Relaxed structures from a DFT study of La on Zr's site next to a vacancy of O in ZrO2 (P21/c)

They can include metastable forms and reference structures, such as a clean host or a free molecule. Learned potentials proposed many of the starting structures, and made any amorphous part.

A periodic cell (LaO95Zr47, charge +1), relaxed in HSE06:
143
Lattice="-4.2653 -10.3944 -5.2491 4.2653 -10.3944 5.2491 -11.1837 5.1972 5.2491" pbc="T T T"
Zr -3.338 -10.165 -3.715
O -4.945 -9.07 -2.736
O -4.496 -11.723 -2.472
O -4.489 -6.557 -2.513
O -7.693 -9.396 -1.96
O -2.634 -14.731 -1.809
O -2.599 -9.486 -1.843
O -2.635 -4.345 -1.832
Zr -6.045 -10.612 -1.53
Zr -6.054 -5.446 -1.541
Zr -3.832 -13.21 -1.098
Zr -8.957 -8.011 -1.108
Zr -3.807 -8.018 -1.089
O -2.067 -17.435 -0.904
O -7.277 -12.052 -0.769
O -2.133 -12.107 -0.797
O -12.408 -6.893 -0.794
O -7.261 -6.888 -0.778
O -2.098 -6.894 -0.747
O -5.394 -14.337 -0.107
O -0.235 -14.314 -0.14
O -10.522 -9.124 -0.123
O -5.348 -9.137 -0.109
O -0.254 -9.145 -0.134
O -5.421 -3.966 -0.119
O -10.505 -3.929 -0.114
O -0.234 -3.943 -0.114
O -0.062 -19.381 0.009
O -4.922 -11.667 0.137
O -10.065 -6.46 0.113
O -4.923 -6.485 0.111
O -8.165 -8.734 0.743
O -3.065 -13.892 0.805
O -2.996 -8.716 0.796
O -3.084 -3.559 0.815
O -13.232 -3.529 0.786
O -8.199 -3.483 0.806
Zr -1.303 -18.004 1.084
Zr -6.501 -12.766 1.104
Zr -1.365 -12.818 1.081
Zr -11.633 -7.588 1.079
Zr -6.494 -7.584 1.097
Zr -1.342 -7.547 1.094
Zr -11.608 -2.379 1.118
Zr -6.501 -2.377 1.108
Zr -1.372 -2.412 1.116
Zr 0.82 -10.284 1.325
Zr 0.91 -15.372 1.521
Zr -9.393 -10.182 1.523
Zr -4.228 -10.182 1.53
Zr -9.396 -4.986 1.533
Zr -4.295 -4.995 1.523
Zr 0.908 -4.96 1.52
Zr -4.247 0.202 1.514
Zr -4.266 -15.356 1.559
O -2.595 -16.576 1.795
O -2.487 -11.265 1.834
O -12.835 -6.106 1.832
O -7.69 -6.097 1.835
O -2.578 -6.117 1.846
O -7.695 -0.88 1.835
O -7.693 -11.306 1.862
O -2.572 -0.944 1.866
O -0.697 -14.291 2.484
O -5.819 -14.242 2.521
O -10.968 -9.065 2.499
O -5.785 -9.063 2.509
O -10.952 -3.865 2.519
O -5.841 -3.855 2.511
O -0.684 -3.865 2.516
O -5.82 1.331 2.516
O -5.373 -16.923 2.744
O -0.178 -11.745 2.711
O -0.31 -9.101 2.65
O -10.504 -6.544 2.717
O -5.367 -6.539 2.745
O -0.268 -6.503 2.741
O -5.361 -1.317 2.736
O -10.493 -11.673 2.757
O -5.338 -11.716 2.754
O -10.502 -1.336 2.766
O -8.62 -14.674 3.414
O -3.484 -14.703 3.405
O -8.607 -9.476 3.381
O -3.425 -9.469 3.409
O -3.518 -4.289 3.411
O -8.655 0.91 3.425
O -8.66 -4.323 3.458
Zr -6.937 -15.8 3.737
Zr -12.078 -10.602 3.709
Zr -6.901 -10.595 3.725
Zr -1.759 -10.631 3.735
Zr -12.103 -5.439 3.673
Zr -6.933 -5.416 3.731
Zr -1.843 -5.372 3.711
Zr -12.085 -0.211 3.724
Zr -6.95 -0.205 3.718
Zr -9.823 -8.037 4.12
Zr -4.686 -8.006 4.149
Zr -9.876 2.417 4.147
Zr 0.427 -13.268 4.163
Zr -9.763 -13.165 4.157
Zr -4.688 -13.207 4.16
Zr 0.329 -7.836 4.247
Zr -9.838 -2.811 4.163
Zr -4.709 -2.802 4.158
O -2.966 -12.098 4.449
O -8.131 -6.91 4.445
O 2.083 -12.232 4.521
O -8.11 -12.043 4.492
O -2.975 -6.896 4.478
O -8.138 -1.722 4.452
O -6.26 -9.114 5.133
O -6.274 -3.924 5.128
O -1.131 -9.101 5.176
O -11.002 -6.496 5.279
O -5.804 -6.449 5.35
O -0.658 -11.661 5.357
O -10.997 -11.619 5.373
O -5.774 -11.648 5.374
O -0.655 -6.463 5.381
O -10.951 -1.273 5.383
O -5.811 -1.254 5.362
O -10.949 3.909 5.446
O 1.388 -8.982 5.686
O -9.083 -8.705 6.023
O -3.927 -3.494 6.022
O -9.088 1.713 6.044
O -3.952 -8.681 6.052
O -9.112 -3.495 6.157
Zr -7.378 -7.557 6.345
Zr -7.371 -2.357 6.349
Zr -2.28 -7.582 6.387
Zr -5.15 -10.167 6.79
Zr -5.146 -4.966 6.78
O -8.693 -6.086 6.974
O -8.58 -11.31 7.104
O -3.428 -6.071 7.09
O -8.561 -0.858 7.061
O -6.618 -3.745 7.731
O -6.733 -9.066 7.758
O -6.238 -6.546 7.939
La -7.972 -5.255 9.061

A periodic cell (LaO95Zr47, net moment 1 μB), relaxed in HSE06:
143
Lattice="-4.2653 -10.3944 -5.2491 4.2653 -10.3944 5.2491 -11.1837 5.1972 5.2491" pbc="T T T"
Zr -3.337 -10.168 -3.711
O -4.946 -9.071 -2.73
O -4.492 -11.727 -2.467
O -4.489 -6.551 -2.513
O -7.715 -9.432 -1.922
O -2.624 -14.719 -1.818
O -2.6 -9.494 -1.835
O -2.641 -4.349 -1.825
Zr -6.044 -10.616 -1.527
Zr -6.053 -5.438 -1.541
Zr -3.822 -13.213 -1.096
Zr -8.957 -8.014 -1.109
Zr -3.813 -8.019 -1.095
O -2.061 -17.416 -0.893
O -7.268 -12.071 -0.777
O -2.124 -12.102 -0.795
O -12.404 -6.891 -0.796
O -7.257 -6.896 -0.787
O -2.105 -6.902 -0.778
O -5.388 -14.343 -0.112
O -0.238 -14.313 -0.134
O -10.523 -9.124 -0.13
O -5.371 -9.139 -0.111
O -0.251 -9.129 -0.142
O -5.42 -3.964 -0.114
O -10.505 -3.931 -0.12
O -0.233 -3.943 -0.113
O -0.062 -19.379 0.016
O -4.926 -11.669 0.136
O -10.064 -6.46 0.114
O -4.924 -6.482 0.112
O -3.058 -13.894 0.798
O -8.18 -8.714 0.76
O -3.034 -8.703 0.792
O -13.23 -3.528 0.789
O -8.202 -3.482 0.805
O -3.088 -3.549 0.827
Zr -1.313 -17.995 1.081
Zr -6.501 -12.77 1.105
Zr -1.353 -12.798 1.087
Zr -11.637 -7.583 1.083
Zr -6.495 -7.582 1.096
Zr -1.351 -7.557 1.091
Zr -11.606 -2.375 1.115
Zr -6.5 -2.379 1.111
Zr -1.361 -2.412 1.115
Zr 0.822 -10.211 1.407
Zr -4.259 -15.372 1.535
Zr 0.907 -15.368 1.523
Zr -9.397 -10.177 1.528
Zr -4.244 -10.18 1.528
Zr -9.396 -4.984 1.531
Zr -4.284 -4.997 1.531
Zr 0.909 -4.964 1.515
Zr -4.241 0.203 1.51
O -2.577 -16.547 1.802
O -2.524 -11.281 1.831
O -12.825 -6.101 1.839
O -7.684 -6.086 1.826
O -2.565 -6.11 1.846
O -7.693 -0.877 1.83
O -7.691 -11.296 1.851
O -2.561 -0.934 1.854
O -0.693 -14.279 2.49
O -5.816 -14.25 2.51
O -10.967 -9.053 2.5
O -5.807 -9.06 2.507
O -0.584 -9.042 2.534
O -10.948 -3.861 2.514
O -5.833 -3.858 2.513
O -0.678 -3.869 2.515
O -5.812 1.333 2.496
O -5.362 -16.927 2.74
O -0.208 -11.733 2.732
O -10.498 -6.534 2.73
O -5.366 -6.541 2.743
O -0.233 -6.504 2.732
O -5.363 -1.324 2.742
O -10.493 -11.671 2.759
O -5.352 -11.723 2.753
O -10.501 -1.33 2.759
O -8.614 -14.681 3.415
O -3.49 -14.708 3.406
O -8.621 -9.486 3.397
O -3.472 -9.494 3.417
O -8.652 -4.317 3.449
O -3.509 -4.307 3.426
O -8.652 0.916 3.42
Zr -6.931 -15.804 3.729
Zr -12.081 -10.607 3.716
Zr -6.907 -10.593 3.726
Zr -1.782 -10.63 3.725
Zr -12.089 -5.432 3.697
Zr -6.932 -5.417 3.729
Zr -1.81 -5.396 3.716
Zr -12.088 -0.213 3.723
Zr -6.948 -0.204 3.714
Zr -9.83 -8.024 4.135
Zr 0.368 -7.947 4.143
Zr -9.879 2.425 4.147
Zr 0.427 -13.258 4.169
Zr -9.768 -13.17 4.159
Zr -4.689 -13.212 4.153
Zr -4.692 -8.009 4.152
Zr -9.839 -2.809 4.159
Zr -4.702 -2.813 4.157
O -8.117 -6.925 4.426
O -8.131 -1.712 4.445
O 2.1 -12.255 4.515
O -8.105 -12.056 4.482
O -2.974 -12.107 4.452
O -2.971 -6.907 4.463
O -6.257 -9.117 5.135
O -1.109 -9.126 5.138
O -6.273 -3.926 5.128
O -10.991 -6.48 5.318
O -5.8 -6.447 5.347
O -0.664 -11.669 5.368
O -10.979 -11.616 5.372
O -5.775 -11.646 5.373
O -0.631 -6.486 5.364
O -10.956 -1.267 5.372
O -5.806 -1.253 5.365
O -10.935 3.899 5.463
O 1.365 -8.915 5.783
O -9.086 -8.7 6.03
O -3.937 -8.681 6.045
O -3.93 -3.491 6.029
O -9.082 1.713 6.04
O -9.116 -3.463 6.121
Zr -7.365 -2.352 6.348
Zr -2.248 -7.575 6.361
Zr -7.386 -7.542 6.352
Zr -5.147 -10.156 6.788
Zr -5.144 -4.974 6.783
O -8.672 -6.083 6.95
O -8.574 -11.299 7.09
O -3.412 -6.072 7.077
O -8.554 -0.854 7.058
O -6.607 -3.74 7.727
O -6.735 -9.061 7.761
O -6.22 -6.546 7.935
La -8.004 -5.234 9.046

A periodic cell (LaO95Zr47, charge -1), relaxed in HSE06:
143
Lattice="-4.2653 -10.3944 -5.2491 4.2653 -10.3944 5.2491 -11.1837 5.1972 5.2491" pbc="T T T"
Zr -3.336 -10.169 -3.704
O -4.948 -9.073 -2.723
O -4.496 -11.73 -2.46
O -4.492 -6.552 -2.511
O -7.725 -9.444 -1.91
O -2.62 -14.713 -1.82
O -2.602 -9.495 -1.829
O -2.645 -4.354 -1.821
Zr -6.048 -10.615 -1.525
Zr -6.057 -5.432 -1.539
Zr -3.819 -13.212 -1.092
Zr -8.958 -8.017 -1.109
Zr -3.822 -8.02 -1.097
O -2.05 -17.402 -0.878
O -7.271 -12.072 -0.779
O -2.13 -12.09 -0.788
O -12.406 -6.888 -0.788
O -7.257 -6.9 -0.788
O -2.116 -6.897 -0.79
O -0.257 -9.111 -0.151
O -5.393 -14.314 -0.12
O -0.242 -14.318 -0.128
O -10.524 -9.124 -0.132
O -5.389 -9.135 -0.112
O -5.42 -3.962 -0.11
O -10.502 -3.93 -0.122
O -0.232 -3.947 -0.109
O -0.056 -19.377 0.028
O -4.932 -11.659 0.138
O -10.067 -6.461 0.121
O -4.927 -6.477 0.115
O -3.059 -13.895 0.796
O -8.188 -8.706 0.769
O -3.061 -8.692 0.789
O -13.223 -3.533 0.792
O -8.203 -3.479 0.809
O -3.092 -3.544 0.84
Zr -1.322 -17.987 1.081
Zr -6.501 -12.77 1.105
Zr -1.347 -12.788 1.092
Zr -11.641 -7.58 1.09
Zr -6.495 -7.581 1.097
Zr -1.359 -7.557 1.085
Zr -11.604 -2.372 1.114
Zr -6.498 -2.377 1.112
Zr -1.357 -2.417 1.119
Zr -4.265 -15.373 1.524
Zr 0.903 -15.368 1.525
Zr -9.401 -10.174 1.534
Zr -4.248 -10.178 1.531
Zr 0.837 -10.157 1.459
Zr -9.396 -4.982 1.53
Zr -4.276 -4.998 1.541
Zr 0.906 -4.973 1.519
Zr -4.237 0.21 1.498
O -2.576 -16.534 1.809
O -7.694 -11.289 1.849
O -2.547 -11.289 1.831
O -7.684 -6.084 1.824
O -7.693 -0.875 1.829
O -2.556 -0.928 1.847
O -12.823 -6.102 1.851
O -2.562 -6.107 1.852
O -5.819 -14.25 2.507
O -0.696 -14.29 2.493
O -5.819 -9.06 2.509
O -10.968 -9.045 2.503
O -0.704 -9.039 2.479
O -10.946 -3.859 2.511
O -5.831 -3.861 2.515
O -0.674 -3.878 2.515
O -5.808 1.335 2.484
O -0.242 -11.765 2.733
O -10.495 -6.527 2.739
O -5.37 -6.543 2.745
O -0.217 -6.523 2.73
O -5.365 -1.327 2.745
O -5.362 -16.928 2.755
O -10.493 -11.669 2.764
O -5.362 -11.726 2.754
O -10.501 -1.326 2.755
O -8.611 -14.682 3.419
O -3.495 -14.708 3.418
O -8.63 -9.489 3.408
O -3.491 -9.507 3.423
O -8.645 -4.312 3.439
O -3.505 -4.315 3.44
O -8.65 0.923 3.417
Zr -6.93 -15.807 3.731
Zr -12.083 -10.613 3.725
Zr -6.913 -10.59 3.729
Zr -1.773 -10.627 3.718
Zr -12.081 -5.428 3.718
Zr -6.933 -5.418 3.731
Zr -1.787 -5.417 3.732
Zr -12.089 -0.213 3.722
Zr -6.946 -0.204 3.712
Zr 0.435 -8.063 4.057
Zr -9.84 -8.013 4.149
Zr 0.426 -13.254 4.17
Zr -9.772 -13.174 4.164
Zr -4.685 -13.209 4.152
Zr -4.693 -8.014 4.157
Zr -9.84 -2.81 4.154
Zr -4.698 -2.82 4.157
Zr -9.883 2.428 4.152
O -8.117 -6.926 4.425
O -8.128 -1.702 4.44
O 2.116 -12.282 4.512
O -8.104 -12.061 4.48
O -2.974 -12.107 4.457
O -2.985 -6.909 4.457
O -6.261 -9.118 5.139
O -1.092 -9.126 5.117
O -6.273 -3.927 5.128
O -10.995 -6.484 5.331
O -5.804 -6.445 5.35
O -0.665 -11.673 5.375
O -10.965 -11.615 5.375
O -5.775 -11.643 5.374
O -0.68 -6.436 5.388
O -10.958 -1.262 5.364
O -5.806 -1.253 5.371
O -10.923 3.887 5.484
O 1.361 -8.884 5.829
O -9.09 -8.696 6.038
O -3.932 -8.681 6.041
O -3.933 -3.488 6.036
O -9.078 1.705 6.041
O -9.107 -3.453 6.078
Zr -2.227 -7.561 6.347
Zr -7.366 -2.353 6.349
Zr -7.392 -7.531 6.362
Zr -5.144 -10.147 6.787
Zr -5.144 -4.978 6.789
O -8.661 -6.081 6.954
O -8.572 -11.297 7.086
O -3.411 -6.075 7.081
O -8.554 -0.857 7.06
O -6.601 -3.739 7.728
O -6.738 -9.06 7.766
O -6.205 -6.551 7.936
La -8.023 -5.224 9.053

A periodic cell (LaO95Zr47, charge +1), relaxed in DD-r2SCAN (20.6% exact exchange):
143
Lattice="-4.2734 -10.3983 -5.2344 4.2734 -10.3983 5.2344 -11.1317 5.1992 5.2344" pbc="T T T"
Zr -3.343 -10.176 -3.707
O -4.947 -9.071 -2.726
O -4.481 -11.73 -2.474
O -4.479 -6.562 -2.515
O -7.689 -9.416 -1.942
O -2.652 -14.768 -1.78
O -2.618 -9.52 -1.815
O -2.66 -4.385 -1.801
Zr -6.029 -10.613 -1.528
Zr -6.04 -5.444 -1.536
Zr -3.825 -13.211 -1.096
Zr -8.938 -8.007 -1.104
Zr -3.799 -8.017 -1.088
O -2.043 -17.47 -0.933
O -7.242 -12.08 -0.791
O -2.109 -12.14 -0.82
O -12.357 -6.922 -0.816
O -7.226 -6.911 -0.793
O -2.073 -6.927 -0.771
O -5.386 -14.345 -0.102
O -0.241 -14.325 -0.134
O -10.498 -9.131 -0.118
O -5.341 -9.143 -0.105
O -0.262 -9.15 -0.13
O -5.413 -3.971 -0.113
O -0.24 -3.95 -0.106
O -10.48 -3.933 -0.109
O -0.062 -19.394 0.011
O -4.897 -11.67 0.128
O -10.028 -6.461 0.106
O -4.899 -6.485 0.105
O -3.07 -13.871 0.823
O -8.156 -8.713 0.762
O -3.004 -8.692 0.816
O -13.208 -3.502 0.809
O -8.188 -3.46 0.824
O -3.096 -3.523 0.839
Zr -1.291 -18.017 1.078
Zr -6.476 -12.776 1.1
Zr -1.352 -12.827 1.076
Zr -11.595 -7.598 1.075
Zr -6.467 -7.592 1.094
Zr -1.329 -7.557 1.091
Zr -11.565 -2.384 1.113
Zr -6.475 -2.383 1.105
Zr -1.359 -2.421 1.111
Zr 0.822 -10.288 1.315
Zr 0.913 -15.385 1.516
Zr -9.361 -10.193 1.519
Zr -4.209 -10.192 1.524
Zr -9.362 -4.995 1.527
Zr -4.277 -5.001 1.519
Zr 0.911 -4.968 1.514
Zr -4.231 0.197 1.509
Zr -4.25 -15.366 1.552
O -2.569 -16.567 1.767
O -7.642 -11.283 1.833
O -2.445 -11.24 1.804
O -12.769 -6.08 1.802
O -7.642 -6.075 1.81
O -2.543 -6.091 1.816
O -7.646 -0.855 1.807
O -2.536 -0.921 1.832
O -0.693 -14.291 2.482
O -5.799 -14.245 2.519
O -10.934 -9.068 2.497
O -5.765 -9.065 2.506
O -10.915 -3.865 2.516
O -5.822 -3.854 2.51
O -0.679 -3.865 2.515
O -5.799 1.334 2.513
O -0.317 -9.103 2.64
O -5.339 -16.931 2.73
O -10.445 -11.682 2.742
O -5.301 -11.724 2.739
O -0.145 -11.746 2.7
O -10.454 -6.551 2.703
O -5.333 -6.544 2.732
O -0.247 -6.507 2.724
O -5.326 -1.32 2.722
O -10.454 -1.338 2.75
O -8.599 -14.706 3.427
O -3.476 -14.732 3.413
O -8.588 -9.51 3.396
O -3.421 -9.5 3.421
O -3.514 -4.319 3.426
O -8.636 0.886 3.438
O -8.642 -4.353 3.473
Zr -6.901 -15.801 3.726
Zr -12.027 -10.602 3.696
Zr -6.864 -10.596 3.714
Zr -1.735 -10.627 3.723
Zr -12.052 -5.436 3.66
Zr -6.898 -5.414 3.723
Zr -1.821 -5.371 3.702
Zr -12.035 -0.207 3.714
Zr -6.917 -0.2 3.708
Zr 0.441 -13.269 4.149
Zr -9.722 -13.168 4.143
Zr -4.657 -13.207 4.147
Zr -9.779 -8.036 4.109
Zr -4.659 -8.005 4.138
Zr -9.795 -2.806 4.149
Zr -4.682 -2.799 4.147
Zr -9.838 2.429 4.135
Zr 0.348 -7.836 4.224
O -2.918 -12.128 4.413
O -8.069 -6.943 4.409
O -2.929 -6.926 4.442
O -8.079 -1.749 4.417
O 2.131 -12.284 4.47
O -8.045 -12.079 4.454
O -6.229 -9.12 5.126
O -6.245 -3.928 5.122
O -1.11 -9.105 5.164
O -0.623 -11.662 5.334
O -10.943 -6.498 5.256
O -5.758 -6.45 5.331
O -5.767 -1.254 5.341
O -10.936 -11.627 5.351
O -5.725 -11.649 5.352
O -0.624 -6.462 5.36
O -10.891 -1.273 5.361
O -10.893 3.915 5.422
O 1.407 -8.985 5.664
O -9.055 -8.679 6.032
O -3.911 -3.47 6.027
O -3.934 -8.659 6.056
O -9.059 1.743 6.053
O -9.08 -3.471 6.16
Zr -7.332 -7.563 6.332
Zr -7.324 -2.365 6.332
Zr -2.248 -7.588 6.369
Zr -5.109 -10.174 6.772
Zr -5.111 -4.975 6.765
O -8.619 -6.058 6.925
O -3.371 -6.046 7.046
O -8.489 -0.83 7.016
O -8.507 -11.285 7.058
O -6.692 -9.065 7.744
O -6.578 -3.746 7.718
O -6.189 -6.545 7.916
La -7.951 -5.238 9.044

A periodic cell (LaO95Zr47, net moment 1 μB), relaxed in DD-r2SCAN (20.6% exact exchange):
143
Lattice="-4.2734 -10.3983 -5.2344 4.2734 -10.3983 5.2344 -11.1317 5.1992 5.2344" pbc="T T T"
Zr -3.343 -10.178 -3.702
O -4.95 -9.07 -2.718
O -4.48 -11.734 -2.468
O -4.48 -6.556 -2.514
O -7.716 -9.457 -1.898
O -2.644 -14.756 -1.789
O -2.621 -9.527 -1.806
O -2.667 -4.387 -1.794
Zr -6.03 -10.616 -1.525
Zr -6.041 -5.435 -1.535
Zr -3.816 -13.214 -1.093
Zr -8.938 -8.011 -1.104
Zr -3.809 -8.018 -1.093
O -2.037 -17.452 -0.92
O -7.233 -12.102 -0.8
O -2.101 -12.135 -0.816
O -12.354 -6.92 -0.816
O -7.222 -6.922 -0.804
O -2.083 -6.934 -0.802
O -5.382 -14.351 -0.106
O -0.246 -14.324 -0.126
O -10.501 -9.131 -0.123
O -5.366 -9.145 -0.106
O -0.259 -9.134 -0.137
O -5.413 -3.968 -0.108
O -0.239 -3.951 -0.105
O -10.482 -3.935 -0.114
O -0.064 -19.393 0.02
O -4.903 -11.672 0.128
O -10.028 -6.461 0.107
O -4.902 -6.481 0.106
O -3.065 -13.874 0.817
O -8.174 -8.69 0.782
O -3.044 -8.679 0.812
O -13.207 -3.502 0.812
O -8.193 -3.459 0.825
O -3.101 -3.513 0.852
Zr -1.303 -18.007 1.077
Zr -6.478 -12.781 1.101
Zr -1.344 -12.808 1.083
Zr -11.599 -7.592 1.08
Zr -6.47 -7.589 1.094
Zr -1.343 -7.565 1.086
Zr -11.565 -2.38 1.111
Zr -6.475 -2.385 1.107
Zr -1.351 -2.421 1.111
Zr 0.822 -10.215 1.401
Zr -4.244 -15.382 1.53
Zr 0.908 -15.381 1.519
Zr -9.366 -10.186 1.524
Zr -4.228 -10.189 1.522
Zr -9.364 -4.991 1.526
Zr -4.268 -5.002 1.526
Zr 0.911 -4.973 1.51
Zr -4.228 0.199 1.506
O -2.548 -16.533 1.775
O -7.642 -11.272 1.821
O -2.489 -11.259 1.802
O -12.761 -6.076 1.811
O -7.637 -6.063 1.801
O -2.532 -6.082 1.815
O -7.645 -0.852 1.802
O -2.525 -0.908 1.819
O -5.798 -14.253 2.508
O -0.69 -14.28 2.489
O -10.935 -9.056 2.5
O -5.789 -9.061 2.506
O -0.59 -9.045 2.528
O -10.914 -3.86 2.513
O -5.816 -3.858 2.513
O -0.674 -3.869 2.513
O -5.794 1.337 2.495
O -5.33 -16.935 2.726
O -10.445 -11.679 2.744
O -5.318 -11.731 2.738
O -0.184 -11.737 2.72
O -10.45 -6.541 2.716
O -5.333 -6.545 2.73
O -0.215 -6.51 2.715
O -10.453 -1.332 2.744
O -5.33 -1.327 2.728
O -8.596 -14.713 3.428
O -3.484 -14.737 3.416
O -8.604 -9.519 3.413
O -3.47 -9.525 3.429
O -3.506 -4.336 3.44
O -8.634 0.892 3.432
O -8.634 -4.346 3.463
Zr -6.896 -15.806 3.718
Zr -12.031 -10.608 3.704
Zr -6.872 -10.593 3.717
Zr -1.762 -10.628 3.714
Zr -12.039 -5.429 3.685
Zr -6.899 -5.414 3.722
Zr -1.79 -5.395 3.706
Zr -12.039 -0.208 3.712
Zr -6.915 -0.199 3.704
Zr -9.728 -13.173 4.147
Zr -4.661 -13.211 4.141
Zr -9.788 -8.023 4.125
Zr -4.666 -8.007 4.141
Zr 0.385 -7.949 4.123
Zr -9.796 -2.805 4.146
Zr -4.675 -2.81 4.145
Zr -9.841 2.435 4.136
Zr 0.44 -13.258 4.155
O -8.041 -12.092 4.444
O -2.928 -12.138 4.417
O -8.057 -6.957 4.392
O -2.926 -6.937 4.426
O -8.073 -1.739 4.41
O 2.144 -12.303 4.465
O -6.228 -9.122 5.129
O -1.092 -9.131 5.128
O -6.244 -3.93 5.121
O -0.631 -11.67 5.345
O -10.919 -11.622 5.349
O -10.933 -6.481 5.296
O -0.601 -6.486 5.342
O -5.756 -6.448 5.329
O -10.898 -1.266 5.349
O -5.762 -1.252 5.344
O -5.728 -11.646 5.351
O -10.878 3.903 5.44
O 1.376 -8.906 5.775
O -9.059 -8.673 6.04
O -3.921 -8.658 6.049
O -3.915 -3.467 6.035
O -9.052 1.74 6.048
O -9.085 -3.436 6.124
Zr -2.216 -7.582 6.342
Zr -7.34 -7.549 6.337
Zr -7.319 -2.359 6.33
Zr -5.107 -10.164 6.769
Zr -5.108 -4.981 6.767
O -8.601 -6.053 6.903
O -8.502 -11.274 7.045
O -3.358 -6.05 7.034
O -8.483 -0.827 7.014
O -6.694 -9.06 7.747
O -6.567 -3.74 7.713
O -6.17 -6.547 7.911
La -7.973 -5.223 9.029

A periodic cell (LaO95Zr47, charge -1), relaxed in DD-r2SCAN (20.6% exact exchange):
143
Lattice="-4.2734 -10.3983 -5.2344 4.2734 -10.3983 5.2344 -11.1317 5.1992 5.2344" pbc="T T T"
Zr -3.34 -10.181 -3.696
O -4.95 -9.074 -2.712
O -4.483 -11.737 -2.463
O -4.481 -6.557 -2.514
O -7.726 -9.474 -1.885
O -2.637 -14.75 -1.793
O -2.619 -9.528 -1.802
O -2.667 -4.392 -1.792
Zr -6.032 -10.616 -1.525
Zr -6.042 -5.43 -1.536
Zr -3.812 -13.214 -1.092
Zr -8.937 -8.015 -1.106
Zr -3.815 -8.02 -1.097
O -2.023 -17.439 -0.905
O -7.233 -12.105 -0.804
O -2.105 -12.125 -0.812
O -12.354 -6.917 -0.809
O -7.22 -6.928 -0.808
O -2.091 -6.93 -0.816
O -5.385 -14.325 -0.116
O -0.247 -14.33 -0.122
O -10.5 -9.132 -0.126
O -5.38 -9.143 -0.108
O -0.263 -9.118 -0.146
O -5.41 -3.967 -0.106
O -0.236 -3.955 -0.103
O -10.478 -3.935 -0.117
O -0.057 -19.39 0.031
O -4.907 -11.664 0.128
O -10.028 -6.462 0.112
O -4.903 -6.478 0.107
O -3.064 -13.876 0.814
O -8.179 -8.683 0.789
O -3.068 -8.668 0.807
O -13.197 -3.508 0.813
O -8.193 -3.456 0.826
O -3.103 -3.508 0.861
Zr -1.31 -17.999 1.076
Zr -6.476 -12.781 1.099
Zr -1.335 -12.799 1.086
Zr -11.601 -7.59 1.086
Zr -6.469 -7.589 1.093
Zr -1.349 -7.565 1.077
Zr -11.561 -2.379 1.108
Zr -6.472 -2.384 1.106
Zr -1.346 -2.426 1.112
Zr -4.247 -15.385 1.517
Zr 0.907 -15.382 1.519
Zr -9.368 -10.184 1.528
Zr -4.23 -10.188 1.524
Zr 0.839 -10.164 1.454
Zr -9.362 -4.99 1.523
Zr -4.259 -5.004 1.534
Zr 0.91 -4.983 1.512
Zr -4.221 0.205 1.492
O -2.544 -16.518 1.78
O -7.644 -11.267 1.818
O -2.511 -11.268 1.8
O -12.757 -6.079 1.822
O -7.635 -6.061 1.796
O -2.527 -6.079 1.818
O -7.643 -0.851 1.799
O -2.517 -0.901 1.808
O -5.799 -14.255 2.504
O -0.69 -14.293 2.49
O -5.798 -9.061 2.506
O -10.933 -9.049 2.502
O -0.706 -9.04 2.475
O -10.91 -3.86 2.508
O -5.811 -3.86 2.513
O -0.668 -3.878 2.512
O -5.788 1.338 2.482
O -5.327 -16.938 2.738
O -0.219 -11.772 2.716
O -10.443 -11.678 2.747
O -5.326 -11.734 2.737
O -10.445 -6.535 2.723
O -5.335 -6.548 2.729
O -0.198 -6.529 2.711
O -10.451 -1.329 2.738
O -5.328 -1.331 2.728
O -8.591 -14.715 3.43
O -3.488 -14.739 3.426
O -8.61 -9.522 3.421
O -3.485 -9.538 3.433
O -8.624 -4.342 3.449
O -8.628 0.898 3.427
O -3.499 -4.344 3.45
Zr -6.893 -15.809 3.718
Zr -12.032 -10.614 3.711
Zr -6.876 -10.591 3.717
Zr -1.75 -10.626 3.704
Zr -12.028 -5.426 3.705
Zr -6.897 -5.416 3.721
Zr -1.765 -5.415 3.718
Zr -12.037 -0.209 3.709
Zr -6.909 -0.2 3.7
Zr 0.447 -8.06 4.042
Zr -9.73 -13.176 4.15
Zr -4.656 -13.21 4.138
Zr -9.795 -8.013 4.137
Zr -4.665 -8.013 4.143
Zr -9.795 -2.807 4.139
Zr -4.669 -2.817 4.143
Zr -9.84 2.435 4.14
Zr 0.441 -13.255 4.153
O -8.038 -12.097 4.44
O -2.928 -12.138 4.42
O -8.056 -6.958 4.389
O -2.938 -6.939 4.418
O -8.067 -1.73 4.402
O 2.16 -12.328 4.462
O -6.23 -9.124 5.13
O -1.078 -9.132 5.108
O -6.242 -3.932 5.119
O -0.631 -11.676 5.349
O -5.726 -11.644 5.35
O -10.935 -6.486 5.308
O -5.757 -6.447 5.328
O -10.897 -1.262 5.339
O -5.759 -1.253 5.346
O -10.902 -11.622 5.351
O -0.645 -6.442 5.362
O -10.862 3.889 5.46
O 1.367 -8.867 5.826
O -9.06 -8.672 6.045
O -3.913 -8.659 6.043
O -3.915 -3.465 6.039
O -9.044 1.729 6.047
O -9.074 -3.428 6.078
Zr -2.193 -7.57 6.326
Zr -7.344 -7.539 6.345
Zr -7.317 -2.36 6.329
Zr -5.102 -10.156 6.766
Zr -5.105 -4.986 6.771
O -8.587 -6.053 6.906
O -8.497 -11.273 7.039
O -3.355 -6.054 7.037
O -8.481 -0.833 7.016
O -6.694 -9.06 7.749
O -6.559 -3.739 7.712
O -6.151 -6.554 7.91
La -7.982 -5.218 9.034
